Compound; Space group; System; Method; Defect formation energy [eV]
tetragonal ZrO2; P42/nmc, No. 137; neutral Zr monovacancy, 24-atom cell, Zr-rich; GGA-PBE; 15.88